First-principles data

| Crystal | Symmetry | System | Method | E_f [eV] |
|---|---|---|---|---|
| Cd₃ZnSTe₃ | #38 | neutral Zn antisite on the Cd site (Zn_Cd) (next to 1 S and 3 Te), 32-atom cell, from the pure elements | HSE06 | 0.0 |